{"compound": "Si3N4/Si(001)", "system": "Si vacancy (charge -1; spin moment 1 μB; 3.8 Å into the Si from the interface; nearest its centre are Si at 2.1 Å, Si at 2.2 Å and Si at 2.3 Å) in a stack", "method": "PBEsol on HSE06 geometries", "remark": "atoms' shifts narrowly missed their lab check; one small model of the interface; atoms move off their sites", "defect-induced Si 2p BE shift without final-state effects (one atom 3.6 Å from the defect center, higher signed value of the 2 site types there) [eV]": -0.21, "defect-induced ΔEB(Si 2p) (initial state, averaged over 3 atoms 3.8 Å from the defect center) [eV]": -0.33, "defect-induced ΔEB(Si 2p) (initial state, averaged over 2 atoms 3.9 Å from the defect center) [eV]": -0.24, "Si 2p ΔBE due to the defect (initial state, single atom, r = 4.0 Å from the defect centre) [eV]": 0.13, "mean defect-induced chemical shift of the silicon 2p binding energy (initial state, 2 atoms, lower-valued of 2 environments at 4.1 Å from the defect centre) [eV]": -0.29, "defect-induced Si 2p BE shift without final-state effects (one atom 4.1 Å from the defect center, higher signed value of the 2 site types there) [eV]": -0.13}
{"compound": "Si4O5N2/Si(001)", "system": "regular Si-Si bond with added O (charge 0; 0.9 Å into the Si from the interface; nearest its centre are O at 0.3 Å, Si at 1.6 Å and Si at 1.6 Å) in a stack", "method": "PBEsol on HSE06 geometries", "remark": "atoms' shifts narrowly missed their lab check; one small model of the interface", "defect-induced ΔEB(Si 2p) (initial state, averaged over 2 atoms 1.6 Å from the defect center) [eV]": 0.13, "defect-induced initial-state O 1s binding-energy shift for one atom 2.7 Å from the defect center (lower-valued of 2 site types at that distance) [eV]": -0.15, "defect-induced O 1s BE shift without final-state effects (one atom 2.7 Å from the defect center, higher signed value of the 2 site types there) [eV]": -0.01, "Si 2p ΔBE due to the defect (initial state, single atom, r = 3.0 Å from the defect centre) [eV]": -0.10, "defect-induced ΔEB(Si 2p) (initial state, averaged over 2 atoms 3.1 Å from the defect center) [eV]": -0.08, "Si 2p ΔBE due to the defect (initial state, single atom, r = 3.2 Å from the defect centre) [eV]": -0.04}
{"compound": "amorphous SiO2 capped with amorphous Al2O3", "system": "interstitial H (charge +1; 1.5 Å into the amorphous SiO2 from the interface; nearest its centre are H at 0.0 Å, O at 1.0 Å and O at 2.0 Å) in a stack", "method": "PBEsol on HSE06 geometries", "remark": "atoms' shifts narrowly missed their lab check; one small model of the interface; includes a wider rearrangement of the stack", "Si 2p ΔBE due to the defect (initial state, single atom, r = 3.1 Å from the defect centre) [eV]": 0.44, "Si 2p ΔBE due to the defect (initial state, single atom, r = 3.4 Å from the defect centre) [eV]": 0.55}
{"compound": "SiO2 on 4H-SiC(1-100)", "system": "O vacancy (charge +2; 4.6 Å into the amorphous SiO2 from the interface; nearest its centre are O at 2.5 Å, O at 2.8 Å and Si at 3.2 Å) in a stack", "method": "PBEsol on HSE06 geometries", "remark": "atoms' shifts narrowly missed their lab check; one small model of the interface; atoms move off their sites", "Si 2p ΔBE due to the defect (initial state, single atom, r = 3.4 Å from the defect centre) [eV]": 1.06, "O 1s ΔBE due to the defect (initial state, single atom, r = 3.5 Å from the defect centre) [eV]": 1.28, "Si 2p ΔBE due to the defect (initial state, single atom, r = 3.5 Å from the defect centre) [eV]": 0.80, "O 1s ΔBE due to the defect (initial state, single atom, r = 3.6 Å from the defect centre) [eV]": 0.89, "defect-induced initial-state O 1s binding-energy shift for one atom 3.7 Å from the defect center (lower-valued of 2 site types at that distance) [eV]": 0.61, "defect-induced O 1s BE shift without final-state effects (one atom 3.7 Å from the defect center, higher signed value of the 2 site types there) [eV]": 1.02}
{"compound": "Hf0.5Zr0.5O2 (orthorhombic, (100) orientation) on SiO2 (amorphous)", "system": "O vacancy with 2 Al in place of Zr and Hf beside it (charge 0; 1.2 Å into the orthorhombic Hf0.5Zr0.5O2 from the interface; nearest its centre are O at 1.9 Å, O at 1.9 Å and Al at 2.0 Å) in a stack", "method": "PBEsol on HSE06 geometries", "remark": "atoms' shifts narrowly missed their lab check; one small model of the interface; the alloy is an ordered stand-in", "Si 2p ΔBE due to the defect (initial state, single atom, r = 4.7 Å from the defect centre) [eV]": 0.04}
{"compound": "monoclinic HfO2(001) slab supported on non-crystalline SiO2", "system": "O vacancy (charge +2; 6.2 Å into the amorphous SiO2 from the interface; nearest its centre are Si at 2.1 Å, O at 2.3 Å and O at 2.5 Å) in a stack", "method": "PBEsol on HSE06 geometries", "remark": "atoms' shifts narrowly missed their lab check; one small model of the interface; includes a wider rearrangement of the stack; atoms move off their sites", "Si 2p ΔBE due to the defect (initial state, single atom, r = 2.1 Å from the defect centre) [eV]": 2.47, "O 1s ΔBE due to the defect (initial state, single atom, r = 2.3 Å from the defect centre) [eV]": 2.27, "O 1s ΔBE due to the defect (initial state, single atom, r = 2.5 Å from the defect centre) [eV]": 0.79, "O 1s ΔBE due to the defect (initial state, single atom, r = 2.7 Å from the defect centre) [eV]": 2.15, "Si 2p ΔBE due to the defect (initial state, single atom, r = 2.7 Å from the defect centre) [eV]": 0.82, "initial-state O 1s core-level shift (CLS) in binding energy due to the defect for a single atom at 2.8 Å from its centre (3rd highest in value of 3 inequivalent sites there) [eV]": 0.36}
{"compound": "(001)Si/SiO2 structure (model no. 4)", "system": "Si dangling bond (backed by three O) with added F (charge 0; 2.6 Å into the amorphous SiO2 from the interface; nearest its centre are F at 0.8 Å, Si at 0.8 Å and O at 2.0 Å) in a stack", "method": "PBEsol on HSE06 geometries", "remark": "atoms' shifts narrowly missed their lab check; one small model of the interface", "Si 2p ΔBE due to the defect (initial state, single atom, r = 0.8 Å from the defect centre) [eV]": 0.67, "defect-induced ΔEB(O 1s) (initial state, averaged over 3 atoms 2.0 Å from the defect center) [eV]": 0.18, "Si 2p ΔBE due to the defect (initial state, single atom, r = 2.9 Å from the defect centre) [eV]": 0.07, "O 1s ΔBE due to the defect (initial state, single atom, r = 3.1 Å from the defect centre) [eV]": 0.00, "Si 2p ΔBE due to the defect (initial state, single atom, r = 3.2 Å from the defect centre) [eV]": 0.08, "defect-induced ΔEB(O 1s) (initial state, averaged over 2 atoms 3.4 Å from the defect center) [eV]": 0.04}
{"compound": "SiO2-capped Si0.75Ge0.25(110) pseudomorphically strained to silicon", "system": "Si dangling bond (backed by two O and one Si) with added Cl (charge 0; 1.8 Å into the amorphous SiO2 from the interface; nearest its centre are Cl at 1.0 Å, Si at 1.0 Å and O at 2.1 Å) in a stack", "method": "PBEsol on HSE06 geometries", "remark": "atoms' shifts narrowly missed their lab check; one small model of the interface", "Si 2p ΔBE due to the defect (initial state, single atom, r = 1.0 Å from the defect centre) [eV]": 0.61, "O 1s ΔBE due to the defect (initial state, single atom, r = 2.1 Å from the defect centre) [eV]": 0.08, "O 1s ΔBE due to the defect (initial state, single atom, r = 2.2 Å from the defect centre) [eV]": 0.17, "Si 2p ΔBE due to the defect (initial state, single atom, r = 2.7 Å from the defect centre) [eV]": 0.14, "Si 2p ΔBE due to the defect (initial state, single atom, r = 3.3 Å from the defect centre) [eV]": 0.03, "O 1s ΔBE due to the defect (initial state, single atom, r = 3.3 Å from the defect centre) [eV]": -0.07}
{"compound": "SiO2/Si3N4", "system": "Si dangling bond (backed by three N) with added Br (charge 0; 2.6 Å into the amorphous Si3N4 from the interface; nearest its centre are Br at 1.1 Å, Si at 1.1 Å and N at 2.3 Å) in a stack", "method": "PBEsol on HSE06 geometries", "remark": "atoms' shifts narrowly missed their lab check; one small model of the interface", "Si 2p ΔBE due to the defect (initial state, single atom, r = 1.1 Å from the defect centre) [eV]": 0.79, "defect-induced initial-state N 1s binding-energy shift for one atom 2.3 Å from the defect center (lower-valued of 2 site types at that distance) [eV]": 0.12, "defect-induced N 1s BE shift without final-state effects (one atom 2.3 Å from the defect center, higher signed value of the 2 site types there) [eV]": 0.18, "N 1s ΔBE due to the defect (initial state, single atom, r = 2.4 Å from the defect centre) [eV]": 0.18, "O 1s ΔBE due to the defect (initial state, single atom, r = 2.9 Å from the defect centre) [eV]": -0.13, "Si 2p ΔBE due to the defect (initial state, single atom, r = 3.0 Å from the defect centre) [eV]": 0.00}